When ruthenium boride (Ru2B3) (P6_3/mmc, No. 194) is calculated with OFR2, the DOS within ~0.2 eV of E_F is 0.201 states/eV per atom.
When VTl2F4 (I4/mmm) (-1% biaxial strain in the (110) plane) is calculated with r2SCAN, the DOS within ~0.2 eV of E_F is 0.153 states/eV per atom, the degree of spin polarisation around E_F is 83.24 %, the largest on-site spin moment is 2.646 Bohr magnetons, the strain energy is 0.955 meV atom⁻¹ and the average in-plane stress (σ_xx + σ_yy)/2 (tensile > 0) is -0.696 GPa.
We ran r2SCAN on intermetallic Ti2PdNi3Al2 (P3m1, No. 156) (-2% uniaxial strain along [1-100]) and found that its DOS within ~0.2 eV of E_F is 0.653 states/eV per atom, its strain energy is 3.757 meV atom⁻¹ and its applied uniaxial stress (σ > 0 for tension) is -4.137 GPa.
We ran r2SCAN on In4Al3As4P3 (R3m, No. 160) (at 1.5 GPa) and found that its volume strain ε_V is -2.041 %.
When NbSn2S2Se4 (P3m1, No. 156) (-1.2% biaxial strain in the (0001) plane) is calculated with r2SCAN+D3(BJ), the out-of-plane strain ε_⊥ for the (0001) orientation is 0.583 %.
We ran r2SCAN on HfPdNiAl (P-3m1) and found that its DOS within ~0.2 eV of E_F is 0.516 states/eV per atom.
When TaW3S5Te3 (P3m1, No. 156) is calculated with SCAN+rVV10, the volume is 20.8 Å^3/atom.
We ran PET-OMat-S+D3(BJ) (machine-learned potential) on SrSc2S3O (Cmc2_1, No. 36) (+2.25% biaxial strain in the (001) plane, other dimensions held) and found that its strain energy is 9.277 meV atom⁻¹ and its average in-plane stress (σ_xx + σ_yy)/2 (tensile > 0) is 3.209 GPa.
We ran PBEsol on Tl6OSe2 (P-3m1, No. 164) and found that its ΔH_f is -0.38 eV per atom.
When Cd2Hg4S3Se3 (Cm) (-2.4% biaxial strain in the (100) plane) is calculated with r2SCAN, the strain energy is 4.318 meV atom⁻¹ and the average in-plane stress (σ_xx + σ_yy)/2 (tensile > 0) is -1.022 GPa.
When intermetallic Pt2Cu3Au3 (Pm, No. 6) (Pm order with 33% unlike pairs) is calculated with LDA (remark: doubtful: it includes the strain energy of another functional's geometry), the ΔH_f is 0.01 eV per atom.
We ran HSE06 on Rb3Cs3Cd6AsP5 (P31m, No. 157) (-2.25% uniaxial strain along [1-100], other dimensions held) and found that its avg. NN distance r_NN is 2.938 Å, its shortest Cs nearest-neighbour distance is 3.827 Å and its distance from cesium to the furthest atom in its first coordination sphere is 3.917 Å.
When Sn3Si2GeN8 (Cm) (at 2.5 GPa) is calculated with evGW0@PBEsol, the computed E_g (direct) is 2.218 eV.
We ran r2SCAN on intermetallic Sc4HfTaCo6 (I4/mmm, No. 139) and found that its S-wave velocity of the polycrystalline material is 3.087 km s⁻¹ and its Debye temperature (elastic) is 409.6 K.
When MnGe4Se5 (I4, No. 79) is calculated with HISS (remark: not the ground state), the net magnetization is 0.50 μB per atom.
When niobium chromium aluminum carbide (NbCr3Al2C2) (P3m1, No. 156) is calculated with PBEsol, the bulk modulus B is 193 GPa.
We ran PBEsol on yttrium gold antimonide (Y4Au3Sb) (I4/mmm, No. 139) and found that its ΔH_f is -0.87 eV per atom.
We ran r2SCAN on beta-mercury sulfide (+1.5% biaxial strain in the (001) plane, other dimensions held) and found that its avg. NN distance r_NN is 2.597 Å, its shortest Hg nearest-neighbour distance is 2.597 Å and its distance from mercury to the furthest atom in its first coordination sphere is 2.597 Å.
When IrCo2PdGa4 (C2/m) (C2/m order) is calculated with PBEsol, the ΔH_f is -0.36 eV per atom.
We ran PET-OMat-S (machine-learned potential) on intermetallic Sr3Mg2Ag2Bi4 (P-3m1, No. 164) (+1.2% biaxial strain in the (0001) plane) and found that its volume is 32.4 Å^3/atom.
When titanium tin platinum selenide (TiSnPtSe6) (R3, No. 146) (at 1 GPa) is calculated with rev-vdW-DF2, the DOS within ~0.2 eV of E_F is 0.438 states/eV per atom.
We ran r2SCAN on BaSrMgS2I2 (Cmmm) and found that its volume is 30.9 Å^3/atom.
When OsHBr2Cl4 (C2/m, No. 12) (-3% biaxial strain in the (100) plane) is calculated with r2SCAN+D3(BJ), the net magnetization is 0.38 μB per atom.
We ran r2SCAN on Pb4SnS2Se3 (R-3m, No. 166) (+2% biaxial strain in the (0001) plane) and found that its out-of-plane strain ε_⊥ for the (0001) orientation is -2.075 %.
When Mg2Pd5Ag3Au2 (Cm) (at 7.5 GPa) is calculated with optB88-vdW, the computed E_gap is 0.00 eV.
We ran mBEEF on intermetallic CuCo2Sn2 (Pmma, No. 51) (remark: doubtful: it includes the strain energy of another functional's geometry) and found that its ΔH_f is -0.08 eV per atom.
We ran HSE06 on BaHfSb2O8 (P-3m1, No. 164) and found that its computed E_gap is 4.27 eV.
We ran LDA on barium ruthenium oxide (Ba2Ru3O8) (C2/m, No. 12) (-3.6% biaxial strain in the (001) plane, other dimensions held) and found that its DOS within ~0.4 eV of E_F is 0.647 states/eV per atom.
We ran optPBE-vdW on aluminum niobate (P2_12_12, No. 18) (-1% biaxial strain in the (100) plane) and found that its computed E_gap is 2.28 eV.
When Mg2Y3Sn (P-3m1) is calculated with PBEsol, the volume is 25.8 Å^3/atom.
When AgMnSe2 (R3m) is calculated with PBEsol, the DOS within ~0.2 eV of E_F is 0.532 states/eV per atom, the mean Fermi velocity ⟨v_F⟩ is 3.330 10⁵ m/s, the largest on-site spin moment is 3.562 Bohr magnetons, the magnetocrystalline anisotropy energy (MAE, easy axis positive) is 0.049 meV atom⁻¹, the magnetocrystalline anisotropy constant K (K > 0 for an easy axis) is 0.389 MJ/m³ and the orbital contribution to the magnetic moment of the most magnetic element is 0.030 Bohr magnetons.
We ran r2SCAN-L on intermetallic Nb3MoCu2Al6 (P3m1, No. 156) (+3% shear strain between [11-20] and [0001]) and found that its DOS within ~0.4 eV of E_F is 0.338 states/eV per atom.